Computed values

We ran r2SCAN+U on MoCrBa2O6 [I4/mmm] and found that its net magnetic moment is 0.00 μB per atom. When PdLaSb2 [P4/nmm] is calculated with r2SCAN, the net magnetic moment is 0.00 μB per atom. We ran HSE06 on NiMg3O4 [Pm-3m] and found that its net magnetic moment is 0.00 μB per atom. We ran r2SCAN on Hf2LaN3 [P-3m1] and found that its net magnetic moment is 0.00 μB per atom. We ran HSE06 on Pb3V2O8 [P21/c] and found that its net magnetic moment is 0.00 μB per atom. When Na5H13C4P2O16 [C2/c] is calculated with r2SCAN, the net magnetic moment is 0.00 μB per atom. When GeSb2Se4 [R-3m] is calculated with r2SCAN+D4, the net magnetic moment is 0.00 μB per atom. When Chevrel-phase Mo3Te4 is calculated with r2SCAN+rVV10, the net magnetic moment is 0.00 μB per atom. We ran r2SCAN+U on Mo4Gd4O11 [Pbam] and found that its net magnetic moment is 0.00 μB per atom. When Sc4GeTe4 [C2/m] is calculated with r2SCAN, the net magnetic moment is 0.00 μB per atom. When Cu2SiS3 [Imm2] is calculated with r2SCAN+rVV10, the net magnetic moment is 0.00 μB per atom. When VIn31Te16S32 [Cm] is calculated with r2SCAN+rVV10 (remark: the magnetic order is undecided), the net magnetic moment is 0.03 μB per atom. When Pd9Ba2Sb3 [C2/c] is calculated with PBEsol, the net magnetic moment is 0.00 μB per atom. When RuIn36Te18Se17 [P3m1] is calculated with r2SCAN+rVV10 (remark: the magnetic order is undecided), the net magnetic moment is 0.01 μB per atom. When PbGe3Se4 [R3m] is calculated with r2SCAN+rVV10, the net magnetic moment is 0.00 μB per atom. We ran r2SCAN on In6TeO12 [R-3] and found that its net magnetic moment is 0.00 μB per atom. We ran r2SCAN on Pr2Ru3Ge5 [Ibam] (remark: 4f moments left out) and found that its net magnetic moment is 0.00 μB per atom. When La2(SO4)3 [R-3c] is calculated with r2SCAN, the net magnetic moment is 0.00 μB per atom. When Bi2CsBr7 [P-1] is calculated with r2SCAN+rVV10, the net magnetic moment is 0.00 μB per atom. We ran r2SCAN+rVV10 on Hg4TeSeS2 [I-4] and found that its net magnetic moment is 0.00 μB per atom. When Al7Cu8BO16 [R-3m] is calculated with B3LYP, the net magnetic moment is 0.00 μB per atom. When Co8ScPr3As8 [P4/mmm] is calculated with r2SCAN (remark: 4f moments left out; the magnetic order is undecided), the net magnetic moment is 0.00 μB per atom. We ran r2SCAN on NaCu4S4 [P-3m1] and found that its net magnetic moment is 0.00 μB per atom. When Cu3RbS2 [C2/m] is calculated with r2SCAN, the net magnetic moment is 0.00 μB per atom.